First-principles data

[r2SCAN+rVV10] polar orthorhombic (Pca21) Hf0.25Zr0.75O2 with Ga on 12.5% of the cation sites and compensating vacancies on 3.12% of the O sites, stress-free, one quasi-random Zr21Hf7Ga4O62 cell, single domain, axis 1 the long one and 3 along the polarization as counted from fluorite (remark: not checked against measurements; the polar phase is strongly distorted): stress-form piezoelectric constant (e33) = -1.43 C/m2, stress-form piezoelectric constant (e31) = -0.91 C/m2, stress-form piezoelectric constant (e32) = -1.97 C/m2, stress-form piezoelectric constant (e15) = -0.09 C/m2, stress-form piezoelectric constant (e24) = 0.93 C/m2
[r2SCAN ΔSCF on r2SCAN+rVV10 geometries] clean monoclinic HfO2(001) surface, surface Hf atom (bonded to 4 O and 2 H, and to Si of the adsorbate; 0.8 Å below the adsorbate-free surface's top heavy atom) beside intact adsorbed SiH4, coverage 0.95 per nm² (remark: its lab check passed, but had no case like this; the surface is metastable, as it has a lower form; at best metastable, as a reacted form is lower; a bond of the surface opens; less sure for a transition metal in a compound): Hf 4f7/2 CLS relative to the substrate component = -0.09 eV, Hf 4f7/2 initial-state shift vs. the substrate line = -0.19 eV, final-state contribution to the Hf 4f7/2 core-level shift relative to the substrate peak = 0.10 eV
[r2SCAN] bixbyite indium oxide, Ca at the In position, C2-symmetric In site, charge +1: d(Ca–O) for the 4 closest O atoms = 2.25 Å, stretching force constant between calcium and each of its 4 nearest oxygen atoms = 5.1 eV/Å², 5th to 6th shortest Ca–O interatomic distance = 2.28 Å, Ca–O stretching force constant for the 5th to 6th nearest O atoms = 3.9 eV/Å²
[r2SCAN] amorphous In-Ga oxide (In:Ga = 1:2), In atom (bonded to 6 O; 3.86 Å from the defect) at an O vacancy (charge +2; the missing O was bonded to 1 In and 2 Ga; nearest metals In at 2.1 Å, Ga at 2.2 Å, Ga at 2.4 Å, Ga at 3.0 Å and Ga at 3.7 Å) (remark: not checked against measurements; a learned potential made the glass; includes a lasting rearrangement of the glass; without the cell's charged background, about 0.2 eV higher per unit of positive charge; with the core hole its sign may differ): initial-state In 1s binding energy relative to the average for indium in the defect-free film = -0.38 eV, initial-state In 1s core-level binding energy shift relative to the same atom in the defect-free structure = 0.16 eV
[PBEsol ΔSCF on r2SCAN+rVV10 geometries] amorphous Al2O3 with a surface OH density of 7.2 nm⁻², O atom (bonded to C and Hf, and to Al of the surface) of intact adsorbed Hf(MeCp)2Me(OMe), coverage 0.45 per nm² (remark: not checked against measurements; one small patch, and a learned potential made the glass; the surface is metastable, as it has a lower form; a bond of the surface opens): core-level O 1s binding-energy shift (relative to O bonded to C and Hf in gaseous Hf(MeCp)2Me(OMe)) = 0.20 eV
[HISS] missing oxygen atom near the interface of o-HfO2(100) on a-SiO2, 5.7 Å into the orthorhombic HfO2 from interface 2, at a site bonded to 3 Hf, Fermi level at the VBM of orthorhombic HfO2, against O2 molecules (remark: one site in one model; a nearby site is lower; a lower state of another sort isn't counted; not checked against measurements): E^f (q = +2) = -2.00 eV
[PBEsol] dimerized Si(100) slab (2×1 reconstruction, one terminal H per dimer atom), band of the C-C stretch of CH bonded to two C and Ru (the lower in wavenumber of 2 such; one mode per cell) at the reacting site after the step Si-H* + RuCp2 → Si-Ru(C5H5)* + CpH, 1.2 nm² cell (remark: not checked against measurements; the product may have lower forms): IR band intensity per simulation cell (electric field along the surface normal) = 3.6 km/mol
[LAK on r2SCAN geometries] a-InGaZnO4, In atom (bonded to 5 O; 3.20 Å from the defect) at an O vacancy with one H 2.2 Å away (charge -1; as H on metal; the missing O was bonded to 1 In, 1 Ga and 1 Zn; the metals nearest to the vacant site are In at 1.6 Å, Ga at 1.7 Å, Zn at 2.5 Å, Zn at 2.7 Å and Ga at 3.7 Å) (remark: such values missed their lab check, which had only other elements; a learned potential made the glass; metals trap two of the electrons, and in HSE06 such forms are almost never as stable as charge +1): ¹¹⁵In NQCC (C_Q) = -222 MHz
[PBEsol] C at the Σ5 (001) twist GB in bcc W, one solute atom per 1.00 nm² (remark: only its sign in r2SCAN was checked against measurements): Rice-Wang ΔW_sep per solute, most favorable free-surface site on either side of the fracture (< 0 embrittling) = 0.11 eV
[r2SCAN] Zn2SnO4 (P4122) with Ta at 3.1×10²¹ cm⁻³ on 25% of Sn sites, periodic array of neutral dopants, at the undoped r2SCAN lattice, no spin-orbit coupling (remark: the same calculation in HSE06 missed its lab check): optical effective mass along the c axis (undoped host, rigid bands, same electron concentration) = 0.580 m_e, rigid-band optical mass m*_opt perpendicular to c of the undoped crystal at matched electron density = 0.596 m_e
[HSE06] Al3GaP4 (space group P-43m), As at the Al position, an ordered alloy: shortest As–P bond length, q = +2 = 2.34 Å, displacement of As from the lattice site in charge state +2 = 0.02 Å
[binary-encounter-Bethe (BEB) theory on G0W0 levels//ωB97X-D3(BJ)] gaseous B(OMe), name: methoxoboron (remark: not checked against measurements): total cross section for ionization by electron impact at 70 eV = 6.34 Å², total cross section for ionization by electron impact at 100 eV = 6.23 Å², total cross section for ionization by electron impact at 200 eV = 5.03 Å², total cross section for ionization by electron impact at 500 eV = 3.00 Å², total cross section for ionization by electron impact at 1000 eV = 1.84 Å²
[HISS + one-dimensional multiphonon theory with HSE06 coupling] wurtzite aluminum nitride (space group P6_3mc), Sb at the N position, net spin 0 μB at charge +4 and 1 μB at charge +3, in a metastable form at charge +3 (remark: one charge is never the lowest (negative U); the spin is unsure; a lower electronic state was found; an unsure charge correction; the repulsion is overstated; depends on where the coupling is taken; such values missed their lab check badly, and real capture can be far faster): hole capture cross section by direct multiphonon emission at 300 K for the defect in charge state +3 = 4.7e-22 cm²
[rev-vdW-DF2] the reaction Al(CH3)3* → Al(CH3)2* + CH3* on Al-terminated θ-CuAl2(001) precovered with 3.8 (Cp) per nm², 1.83 nm² cell (remark: this method missed its lab check on clean surfaces' barriers; the surface itself rearranges; the barrier may be far too high, as the path may not begin at the reactant's lowest pose; the layer rearranges into a higher form than its reference, and a lower one may exist; the search may have missed a lower arrangement of the layer): ETS − EIS, with the adsorbed reactant as initial state = 1.60 eV
[r2SCAN+rVV10] IrO2/o-Hf0.5Zr0.5O2/IrO2 stack in short circuit ((001)-oriented Pca2_1 film, O-terminated (100) electrodes), 8 cation planes thick, ordered alloy, rutile IrO2 strained to fit the film, abrupt single-domain model, polarization counted from cubic fluorite, with 1/2 O added and 1/2 H added for each outermost cation at its top interface, polarized away from the top interface, at the interface that the polarization points toward (remark: not checked against measurements; the film reconstructed here): interplanar distance from the film's interfacial cation layer to the nearest electrode plane = 1.56 Å, vertical buckling in the electrode's terminating layer at the interface = 0.51 Å, net Bader charge on the half of the electrode adjacent to the interface = -2.08 e/nm², mean QTAIM charge of the outermost O atoms in the film = -1.14 e, maximum height of the film's O atoms above its outermost cation plane = 1.26 Å
[rev-vdW-DF2 on r2SCAN+rVV10 geometries] amorphous Si30B8O72 (borosilicate glass, 4 B : 15 Si), reaction Si-O + HCl → Si-Cl + H-O of one molecule with one Si-O bond, at one 1.62 Å bond picked as typical, with the attacked Si bonded to 4 O, and the leaving O to 2 Si at an angle of 130° to the bond (remark: barely checked against measurements; the glass is a bond-switching model; probably about 0.2 eV too low, to judge by coupled cluster on molecules; the highest of 2 saddles): ETS (vs. free gas + empty glass) = 1.46 eV, activation energy relative to the molecule's lowest-energy state next to the bond = 0.76 eV
[harmonic transition-state theory on r2SCAN+rVV10//rev-vdW-DF2] elementary step Si3H8* → SiH3SiH2SiH2* + H* on NiSi(111) (Ni/Si termination, Cl precoverage 6.9 nm⁻²), 1.16 nm² cell (remark: the same calculation in rev-vdW-DF2 missed its lab check on clean surfaces' barriers; an adsorbed state may be short-lived): log10 of the forward rate constant in s⁻¹ at 200 °C = 10.7, log10 of the forward rate constant in s⁻¹ at 300 °C = 11.1, log10 of the forward rate constant in s⁻¹ at 400 °C = 11.3
[r2SCAN+rVV10] Sc,H-codoped monoclinic Hf0.5Zr0.5O2 (P21/c) with Sc on 6.25% of cation sites and H on 3.12% of anion sites, stress-free, one quasi-random Hf15Zr15Sc2O62H2 cell: mean strain-clamped static permittivity, electronic plus ionic = 18.0, ε_min^S (static, smallest principal value) = 15.0, median principal value of the static relative permittivity tensor, constant strain = 18.8, maximum principal static dielectric constant, strain-clamped = 20.0
[harmonic transition-state theory on RPBE//rev-vdW-DF2] surface reaction CoH(PF3)4* → Co(PF3)4* + H* on silicon-terminated CoSi2(111) precovered with 2.7 N(CH3)2/nm², 1.49 nm² cell (remark: may be too fast, as any rise to the separated fragments isn't counted): log₁₀ of the reaction probability per gas-surface collision at 300 °C, without blocking by the layer = -13.7
[rev-vdW-DF2] parallel bilayer of GaSe-type AlSe on GaSe in AbbA BccB stacking, sites lettered from the bottom, anions in capitals, strained to a common lattice (remark: not checked against measurements; sensitive to the choice of valence shells): interlayer spacing d (between the facing atomic planes) = 3.246 Å
[r2SCAN with HSE06 band edges] tungsten trioxide (space group P2_1/c), Pt at the W position, in the growth that favours it most, with chemical potentials relative to the elements of 0 eV for Pt and -5.96 eV for W (remark: not checked against measurements): formation energy at the VBM for charge state +4 = 0.66 eV, formation energy at the VBM for charge state +2 = 2.30 eV, formation energy at the VBM for charge state +1 = 2.96 eV, formation energy at the VBM for charge state 0 = 3.99 eV, formation energy at the VBM for charge state -1 = 5.16 eV, formation energy at the VBM for charge state -2 = 6.74 eV
[PBEsol ΔSCF on HSE06 geometries] Si4O5N2/Si(001) interface, N atom (bonded to 3 Si at 1.75 to 1.88 Å; 2.9 Å from the defect's centre; 2.0 Å into the amorphous Si4O5N2 from the interface) at an N vacancy (charge 0; spin moment 1 μB; 1.6 Å into the amorphous Si4O5N2 from the interface) in a stack (remark: atoms' shifts narrowly missed their lab check; one small model of the interface; the carrier is trapped on other atoms nearby): N 1s binding-energy shift excluding final-state screening, vs. the same atom with no defect = 0.20 eV, final-state relaxation contribution to the N 1s BE shift vs. the same atom with no defect = -0.13 eV
[r2SCAN with HSE06 band edges] Zn7MgSe8 (space group F-43m), K in an interstitial position, an ordered alloy (remark: a lower state may be missing): highest thermodynamically stable charge state = 1 e, lowest charge state that is stable = 0.00 e
[r2SCAN on HSE06 geometries] cubic yttrium oxide, Al at the Y position neighboring Zr at the Y position, charge 0, spin 1/2, on the Y site with 6 O at a mean 2.28 Å and the Y site with 6 O at a mean 2.28 Å, about C1 symmetry, nucleus: O with 4 Y at 2.23 to 2.29 Å, 2.27 Å from the atom with the most spin (remark: in a test radical the isotropic part was over 25% off the all-electron value): isotropic hyperfine interaction with the oxygen-17 nucleus = -16.9 MHz, ¹⁷O dipolar hyperfine coupling T (A∥ = a_iso + 2T) = -3.89 MHz
[HSE06 on r2SCAN geometries] gallium arsenide (space group F-43m), Ga-site Mn at the Ga core of the 90° Lomer dislocation, Burgers vector 1/2⟨110⟩, line along ⟨110⟩, glide plane (001), core structure: 5/7 ring, one defect per 16.0 Å of line (remark: the same calculation in r2SCAN missed its lab check in Si; may be much too strong, as the cell's other dislocations add to the shear; the crystal between the cell's cores is strongly sheared): defect–dislocation interaction energy at defect charge q = 0, with attraction counted as positive = 0.60 eV
[r2SCAN+rVV10//rev-vdW-DF2] reaction 2 Ni(CH2CHCH2)Cp(g) + 6 Al(CH3)2Cl(g) → Ni2Al3(s) + 3 Al(CH3)Cl2(g) + 7 C2H2(g) + 11 CH3(g) (remark: this method missed its lab check, putting depositions too far uphill): reaction energy without zero-point or thermal corrections = 29.22 eV, free energy of reaction, ΔGr, at 200 °C and a partial pressure of 1 bar for each gas = 18.58 eV, free energy of reaction, ΔGr, at 300 °C and a partial pressure of 1 bar for each gas = 16.70 eV, free energy of reaction, ΔGr, at 400 °C and a partial pressure of 1 bar for each gas = 14.81 eV
[r2SCAN+rVV10] MoSi2N4/MoSi2N4 bilayer at 0° twist in AbBcBbA BcCaCcB registry, under a vertical pressure of 4 GPa, sites lettered from the bottom, anions in capitals (remark: not checked against measurements): interlayer spacing d (between the facing atomic planes) = 2.737 Å, potential step (top vacuum minus bottom vacuum) = 239.3 mV, interlayer shear mode of rigid layers = 26.3 cm⁻¹, rigid-layer LBM frequency = 51.8 cm⁻¹, atom-averaged electrostatic potential of the upper layer minus that of the lower layer = 233.5 mV, interlayer electron transfer (bottom to top) = -5.41 ×10¹² cm⁻²
[HSE06] Zr on Al's site near the interface of amorphous ZrO2 on amorphous Al2O3, 1.0 Å into the amorphous Al2O3 from interface 1, at a site bonded to 5 O (remark: one site in one model; this method missed its lab check): isotropic hyperfine coupling constant A_iso of the 91Zr nucleus with the most spin density, charge state 0 = 49.1 MHz
[rev-vdW-DF2] the reaction HfH(cyclo[CCHCHCHCH])(NH)Cl* → HfH(NH)Cl* + cyclo[CCHCHCHCH]* on Hf/N-terminated HfN(100) (remark: the saddle has no imaginary mode on a rigid slab; an earlier saddle may be higher): Hf–C distance in the transition state, breaking bond = 3.21 Å, net Bader charge of the adsorbate at the transition state = -1.75 e, zero-point energy correction to the forward activation energy = -0.03 eV
[r2SCAN] amorphous multicomponent oxide with In, Ga and Zn cations in a mole ratio of 2:3:1, H atom (neighbours Ga at 1.63 Å (which has 4 O), Ga at 2.00 Å (5 O); nearest O at 2.41 and 2.53 Å) at an O vacancy with one H 4.0 Å away (charge 0; as H on metal; the missing O was bonded to 2 In and 2 Ga; the metals nearest to the vacant site are In at 1.7 Å, Zn at 1.8 Å, Ga at 2.2 Å, Ga at 3.2 Å and Ga at 3.6 Å) (remark: not checked against measurements; a learned potential made the glass; it may ionize in a larger cell; this form is never the stable one in HSE06): A_iso(¹H) = 31.4 MHz, ¹H A-tensor principal value (smallest by absolute value) = 30.4 MHz, ¹H A-tensor principal value (middle by absolute value) = 30.8 MHz, principal hyperfine parameter Aii of ¹H (largest in magnitude) = 33.1 MHz
[HSE06 on r2SCAN geometries] a-Ga2O3, Ga atom (bonded to 4 O; 3.68 Å from the defect) at interstitial H (charge -1; as H on metal; nearest metals Ga at 1.5 Å, Ga at 2.2 Å, Ga at 2.7 Å, Ga at 2.8 Å and Ga at 2.9 Å) (remark: such values missed their lab check; a learned potential made the glass; usually not the lowest form at this charge): C_Q(⁷¹Ga) = -18.5 MHz
[TASK] near-interface Mo vacancy in the amorphous HfO2/monolayer MoS2 stack, 3.0 Å into the monolayer MoS2 from interface 1, at a site bonded to 6 S (remark: one site in one model; a metastable level in HSE06; includes a wider rearrangement of the stack; the carrier is trapped on other atoms nearby; not converged with the cell's size; the same calculation in HSE06 missed its lab check): thermodynamic charge transition level ε(0/-1) relative to the valence band maximum of monolayer MoS2 = 1.26 eV